{"formula": "gallium monophosphide", "case": "Cd_Ga–H_i center, charge -1, spin 1/2, about C3v symmetry, nucleus: H with 1 P at 1.51 Å, part of the defect and with the most spin", "xc": "DD-PBE0 on HSE06 geometries", "remark": "this charge is never the stable one", "¹H Fermi contact coupling [MHz]": 289, "¹H anisotropic hyperfine constant b (A∥ = a + 2b) [MHz]": 1.07, "integrated spin magnetization in the atom's Voronoi volume [electrons]": 0.167}
{"formula": "a free-standing (-111) film of 6 cation layers cut from monoclinic (P21/c) HfO2", "case": "with 2 H2O taken up on each face, doped with 2 N for O and 1 O vacancy per 44 Å² cell, dopants in the second cation layer", "xc": "r2SCAN on r2SCAN+rVV10 geometries", "remark": "the same calculation in r2SCAN+rVV10 missed its lab check", "segregation energy E_seg relative to the slab center (negative = favorable) [eV per N]": -0.031}
{"formula": "rhombohedral bismuth triselenide", "case": "C_Se, on the 6c site with 3 Bi neighbours at a mean 2.85 Å", "xc": "HSE06 hybrid DFT", "remark": "this charge state isn't settled", "minimum C–Bi interatomic distance in charge state -1 [angstrom]": 2.31, "off-centre displacement of the C atom at charge -1 [angstrom]": 0.68, "minimum C–Bi interatomic distance in charge state -2 [angstrom]": 2.22, "off-centre displacement of the C atom at charge -2 [angstrom]": 0.56}
{"formula": "otherwise H-covered Si(110)", "case": "band of the bend of SiH bonded to three Si (4 modes per cell) beside the reacting site before the step Ge2H6(g) → GeH3* + GeH3* (at two bonded surface atoms (bare Ge and bare Ge)), 1.3 nm² cell", "xc": "r2SCAN+rVV10", "mean harmonic wavenumber weighted by IR intensity [cm⁻¹]": 625, "ν̃_harm with H replaced by ²H [cm⁻¹]": 468}
{"formula": "bixbyite indium sesquioxide", "case": "Te_O, charge +1, spin 1/2, about C1 symmetry, nucleus: Te with 1 O at 2.25 Å and 4 In at 2.55 to 3.06 Å, part of the defect and with the most spin", "xc": "r2SCAN on HSE06 geometries", "remark": "this charge is never the stable one", "integrated spin magnetization in the atom's Voronoi volume [electrons]": 0.339}
{"formula": "interstitial H near the interface of SiO2 on Si0.75Ge0.25(110) strained to Si", "case": "2.2 Å into the Si0.75Ge0.25 from interface 1, bonded to 2 Si at charge +1, bonded to 1 Si at charge -1", "xc": "HISS", "remark": "one site in one model; the same calculation in HSE06 missed its lab check", "effective correlation energy U_eff at charge state 0 [eV]": 0.46}
{"formula": "amorphous mixed oxide of indium, gallium and zinc in the atomic proportions 3:1:1", "case": "O atom (bonded to 3 In; 2.95 Å from the defect) at an O vacancy (charge 0; the missing O was bonded to 3 In; nearest metals In at 1.7 Å, In at 1.9 Å, In at 2.0 Å, In at 3.6 Å and Zn at 3.7 Å)", "xc": "r2SCAN meta-GGA", "remark": "not checked against measurements; a learned potential made the glass; with the core hole its sign may differ", "initial-state O 1s binding energy relative to the average for oxygen in the defect-free film [eV]": 0.05, "initial-state O 1s core-level binding energy shift relative to the same atom in the defect-free structure [eV]": -0.02}
{"formula": "C/Cu(111) at 0.25 ML coverage", "xc": "DFT (PBEsol)", "remark": "the added element's arrangement is assumed", "work function φ [eV]": 5.71}
{"formula": "gas-phase ion-pair formation e⁻ + Se(NEt2)(OH) → Se(OH)⁻ + NEt2⁺ (rearranged) + e⁻", "xc": "r2SCAN-D4//ωB97X-D3(BJ)", "remark": "not checked against measurements", "thermochemical threshold at 0 K [eV]": 5.62}
{"formula": "gas-phase ligand exchange Ir(acac)(cod) + AlCl3 → Ir(cod)Cl + Al(acac)Cl2", "case": "acac: acetylacetonate, cod: 1,5-cyclooctadiene", "xc": "PBE0-D3(BJ)//ωB97X-D3(BJ)", "remark": "not checked against measurements; a lower saddle may exist", "ΔHTS (298 K, singlet, step 2 of 2, vs. separated reactants) [kJ mol⁻¹]": -134.1}
{"formula": "TiN(111), with a full layer of NH in the places of the next N", "case": "reaction N-TiF3* + NH3 → N-TiF2(NH2)* + HF (co-reactant's ligand exchange; following N-H* + TiF4 → N-TiF3* + HF; the grafted Ti is bonded to one N of the surface), 0.93 nm² cell", "xc": "RPBE//r2SCAN+rVV10", "remark": "not checked against measurements", "adsorption energy before reaction (negative if bound) [eV]": 0.13, "E_rxn (separated products vs. separated reactants) [eV]": 1.39, "reaction energy from separated reactants to adsorbed products, before desorption [eV]": 1.02, "desorption energy of the gas-phase product [eV]": 0.37}
{"formula": "dangling bond on an In atom bonded to two P and one O, close to the interface of In-terminated InP(001) with Al2O3", "case": "0.5 Å into the InP from interface 1, the upper cation-terminated (001) face of InP against Al2O3, total charge -1, reaction: In-H + H in a bond of the channel → bare In + H2", "xc": "r2SCAN + transition-state theory with a kT/h prefactor", "remark": "one path at one site in one model; the bonds that change differ from those named; not checked against measurements", "order of magnitude, log10(k/s⁻¹), of the forward rate with zero-point vibrational energy correction at 125 °C": 4.2, "order of magnitude, log10(k/s⁻¹), of the forward rate with zero-point vibrational energy correction at 400 °C": 8.0, "log10 of the reverse-reaction rate per second with zero-point vibrational energy correction, 125 °C": -1.8, "log10 of the reverse-reaction rate per second with zero-point vibrational energy correction, 400 °C": 4.4}
{"formula": "AlN(0001) with 0.75 F per top-layer Al atom", "case": "O atom (bonded to C) of intact adsorbed CO, coverage 1.00 per nm²", "xc": "PBEsol ΔSCF on r2SCAN+rVV10 geometries", "remark": "its lab check passed, but had no case like this; the slab has an unscreened polarization field; the slab's own field lowers the top's lines by roughly 0.55 eV against the substrate's; a bond of the surface opens; less sure, as electrons probably drifted into a level that the hole pulls down", "binding energy Eb of the oxygen 1s level with respect to the vacuum level of the surface without adsorbates (calibrated to one measured line) [eV]": 541.49}
{"formula": "Y–Gd co-doped polar o-phase ZrO2 (Pca2_1) with Y on 3.12% and Gd on 3.12% of cation sites, compensated by vacancies on 1.56% of O sites", "case": "stress-free, one quasi-random Zr30YGdO63 cell, uniform polarization reversal with the polar and spacer layers swapping roles", "xc": "r2SCAN+rVV10", "remark": "this method missed its lab check; real films switch at far lower fields", "intrinsic coercive field for forward switching, from the steepest slope of the energy path [MV/cm]": 7.6, "intrinsic coercive field from the maximum slope of the switching path, backward [MV/cm]": 5.5}
{"formula": "hexagonal La2O3", "sg": "P-3m1", "case": "N on O's site next to Y on La's site, charge 0, spin 1/2, on the O site with 6 La at a mean 2.73 Å, about Cs symmetry, nucleus: O with 4 La at 2.36 to 2.40 Å, 3.1 Å from the atom with the most spin", "xc": "HSE06 hybrid DFT", "¹⁷O principal hyperfine coupling constant (smallest in magnitude) [MHz]": 0.34, "¹⁷O HFC principal value Aii (second largest in magnitude) [MHz]": 0.44, "¹⁷O A-tensor eigenvalue of largest magnitude [MHz]": -4.65, "core-polarization contribution to the ¹⁷O isotropic hyperfine coupling constant [MHz]": 1.09}
{"formula": "bare MgO(100)", "case": "C atom (bonded to O and 2 C) of intact adsorbed hexafluoroacetylacetone (enol), coverage 0.71 per nm²", "xc": "PBEsol ΔSCF on r2SCAN+rVV10 geometries", "remark": "its lab check passed, but had no case like this; at best metastable, as a reacted form is lower; a bond of the surface opens; less sure, as electrons probably drifted into a level that the hole pulls down", "binding energy Eb of the carbon 1s level with respect to the vacuum level of the surface without adsorbates (calibrated to one measured line) [eV]": 291.23}